Computed values

Crystal, Space group, System, Functional, Remark, Result
Sn–O bond cleavage in Sn(OH)F₂-OSn(OH)₃ (a cluster model of SnO₂) by H₃PO₄ in aqueous solution, -, "microsolvated by 3 extra waters, 1 mol/L etchant, metal binds the entering ligand first", ωB97M-V/SMD//B3LYP-D4, "this method missed its lab check; includes the metal's uptake of water; the metal may hold too few waters; forms with a further bridge, which can be much lower, were left out", "E_el(reactant complex) − E_el(separated reactants) -210.6 kJ mol⁻¹; electronic energy of the first transition state (Sn-O bond formation) relative to the separated reactants -189.0 kJ mol⁻¹; electronic energy of the uncleaved intermediate with a new non-water group attached to the metal, relative to the sum of the isolated reactant energies -250.6 kJ mol⁻¹; electronic energy of the product complex relative to the isolated reactants -217.2 kJ mol⁻¹"
Ga2O3, R-3c, "corundum-type structure, in tension along [2-1-10], other stresses relaxed", DFT-r2SCAN, -, "lowest vibrational frequency of a small supercell strained 7.5% in tension (rigid translations removed, imaginary shown as negative) 2.89 THz; lowest vibrational frequency of a small supercell strained 10% in tension (rigid translations removed, imaginary shown as negative) 2.23 THz"
bixbyite indium(III) oxide, -, "O self-interstitial neighboring a substitutional Si impurity at the In site, charge -1, C1 symmetry, local vibrational mode: the highest of 6 found about its light atoms, mainly a stretch of Si-O", DFT-r2SCAN, further local modes may be missing, fractional contribution of the defect's oxygen atom to the kinetic energy of the mode 0.70; fractional contribution of the defect's silicon atom to the kinetic energy of the mode 0.23; fraction of the mode's kinetic energy on one O atom 1.66 Å from the defect Si atom 0.03; vibration angle of the defect's O atom from a ⟨110⟩ direction 18 deg
"amorphous mixed oxide of indium, gallium and zinc in the atomic proportions 1:2:1", -, "O atom (bonded to 1 In, 2 Ga and 1 Zn; 3.22 Å from the defect) at an O vacancy holding one H (charge +1; as H on metal; the missing O was bonded to 1 In and 2 Ga; nearest metals Ga at 1.7 Å, In at 2.7 Å, Ga at 2.9 Å, Ga at 3.0 Å and Zn at 3.1 Å)", LAK on r²SCAN geometries, such values missed their lab check; a learned potential made the glass, ¹⁷O quadrupole coupling constant (C_Q) 1.54 MHz